First-principles data

When Al12As9SbP2 (Pm) (biaxial ε_∥ = +2.4%, (010) plane) is calculated with HSEsol (remark: doubtful: it includes the strain energy of another functional's geometry), the energy relative to the unstrained cell is 31.40 meV/atom. We ran PET-MAD-S 1.6 (machine-learned potential) on intermetallic LaLiGa3 (I-4m2) and found that its shear modulus (Hill average) is 39.65 GPa, its Young's modulus (Hill average) is 98.40 GPa, its elastic constant C11 is 118.7 GPa, its elastic constant C12 is 44.38 GPa, its elastic constant C13 is 39.58 GPa and its elastic constant C33 is 90.53 GPa. We ran LDA on Au2HgSi (P-6m2) (at 0.5 GPa) and found that its density of states within about 0.4 eV of the Fermi level is 0.313 states/eV per atom. We ran LDA on MnPS3 (C2/m) (+2% biaxial strain in the (001) plane) and found that its volume is 19.1 Å³ per atom. When barium strontium hafnium oxide (BaSrHf2O6) (P4/mmm) (biaxial ε_∥ = +3%, (001) plane) is calculated with r2SCAN, the mean in-plane stress, positive in tension is 10.38 GPa. When VTiCN (R3m) (uniaxial strain ∥ [0001]: -1.5%) is calculated with GFN1-xTB (tight binding), the volume is 8.7 Å³ per atom. When Hg4SeTe3 (P-43m) is calculated with Stillinger-Weber (force field), the bulk modulus is 44 GPa. When NbO2 (C2/m) (-3% uniaxial strain along [001]) is calculated with PBE (remark: doubtful: the average over energy may be far from the value at the Fermi level itself, and can even change the other way), the density of states within about 0.4 eV of the Fermi level is 0.317 states/eV per atom. We ran PBEsol on a two-dimensional crystal of CPH6F (remark: doubtful) and found that its electron affinity is 2.67 eV. When hcp Ni (P63/mmc) is calculated with PBE (remark: doubtful), the mean Fermi velocity is 1.906 10⁵ m/s. When příbramite (copper antimony diselenide) (Pnma) (biaxial ε_∥ = -3%, (010) plane) is calculated with PBE, the calculated smallest direct gap is 0.491 eV. When lanthanum lutetium aluminum oxide (LaLuAl2O6) (I-42m) (biaxial ε_∥ = -1%, (001) plane) is calculated with SevenNet-l3i5 (machine-learned potential), the volume is 10.4 Å³ per atom. When Tl3I2Br (P-6m2) is calculated with revPBE, the calculated smallest direct gap is 2.129 eV. When Fe3Co4Ni2Si3 (P-3m1) (-2% biaxial strain in the (0001) plane) is calculated with PBE, the net magnetic moment is 1.08 μB per atom. We ran SevenNet-0 (machine-learned potential) on Zn2PBr (P-6m2) and found that its volume is 22.7 Å³ per atom. We ran PBE on β-brass (ZnCu) (Pm-3m) and found that its density of states within about 0.2 eV of the Fermi level is 0.244 states/eV per atom and its mean Fermi velocity is 12.91 10⁵ m/s. We ran PBE on HfSi2N4 (R3m) and found that its mean electron effective mass is 0.33 electron masses. When magnesium iron oxide (MgFeO3) (R-3) (+2% biaxial (0001) strain at constant perpendicular cell length) is calculated with PBE, the mean distance to the nearest neighbour is 1.939 Å, the shortest distance from Fe to its first shell of neighbours is 1.909 Å and the longest distance from Fe to its first shell of neighbours is 1.919 Å. When Ge2SbScTe5 (P3m1) is calculated with PBEsol, the calculated smallest direct gap is 0.374 eV. We ran PBE+D3(BJ) on VNb3S4Se4 (P-3m1) (biaxial ε_∥ = +2%, (0001) plane) and found that its lattice constant a is 3.410 Å, its lattice constant c is 23.28 Å, its density is 5.482 g/cm³, its mean distance to the nearest neighbour is 2.502 Å, its shortest distance from Se to its first shell of neighbours is 2.496 Å and its longest distance from Se to its first shell of neighbours is 2.600 Å. We ran r2SCAN+rVV10 on WAs (I41md) and found that its calculated band gap is 0.00 eV. When TaMoGe2Si2 (Cm) is calculated with PBEsol, the calculated band gap is 0.00 eV. When indium gallium oxide (InGaO3) (R-3) (uniaxial strain ∥ [0001]: +0.8%) is calculated with PBEsol, the lattice constant a is 5.223 Å, the lattice constant c is 14.19 Å, the density is 6.914 g/cm³, the mean distance to the nearest neighbour is 1.988 Å, the shortest distance from Ga to its first shell of neighbours is 1.959 Å and the longest distance from Ga to its first shell of neighbours is 2.069 Å. When hexagonal lanthanum(III) oxide (P-3m1) (-3% biaxial (0001) strain at constant perpendicular cell length) is calculated with WC, the mean electron effective mass is 1.20 electron masses.